Computed values

formula, symmetry, theory, computed band gap [eV]
monoclinic RbCrSnS4, No. 6, r2SCAN+rVV10, 1.4